First-principles data

Formula	Space group	Case	Functional	Remark	Specific surface energy [J m-2]
SrCaGe(100) surface	P4/nmm, tetragonal	17.1 Å thick film	LAK	doubtful: it includes the strain energy of another functional's geometry	0.68
Ru2CoNi(11-20) surface	P-6m2, hexagonal	3.9 Å thick film	PBEsol	-	3.14
La2Cu2GeSn(11-20) surface	P-6m2, hexagonal	6.6 Å thick film	LDA	doubtful: it includes the strain energy of another functional's geometry	1.37
Sc4Ir2Rh(0001) surface	R-3m, rhombohedral	14.6 Å thick film	optB88-vdW	doubtful: it includes the strain energy of another functional's geometry	1.36
Sc2HfZn6(10-10) surface	P6/mmm, hexagonal	19.3 Å thick film	r2SCAN+SOC	-	1.65
Ti3In3Al2(10-10) surface	P-62m, hexagonal	6.4 Å thick film	MS0	doubtful: it includes the strain energy of another functional's geometry	1.41
VCrFe2	F-43m	(110) surface, 8.0 Å film	AM05	doubtful: it includes the strain energy of another functional's geometry	3.25
ordered Hg0.5Mg0.5Te(11-20) surface	R3m, rhombohedral	9.2 Å thick film	revTPSS	doubtful: it includes the strain energy of another functional's geometry	0.21
CaNiIn4	Cmcm	(110) surface, 12.7 Å film	PBEsol	-	0.93
TiRhPtZn(100) surface	I-4m2, tetragonal	6.0 Å thick film	PBEsol	-	2.43
BaMgO2(001) surface	Pnma, orthorhombic	6.0 Å thick film	r2SCAN	-	0.88
Sr8Ca(001) surface	I4/mmm, tetragonal	8.8 Å thick film	r2SCAN	-	0.38
YRe4Si2	P42/mnm	(001) surface, 10.3 Å film	PET-MAD-S 1.6 (machine-learned potential)	-	3.03
Pd3Ag2Sn	Cmmm	(010) surface, 6.1 Å film	r2SCAN+SOC	-	1.26
WRh3(100) surface	I4/mmm, tetragonal	9.5 Å thick film	PBEsol	-	3.14
TaNi5(100) surface	C2/m, monoclinic	15.2 Å thick film	HSE06	doubtful: it includes the strain energy of another functional's geometry	2.35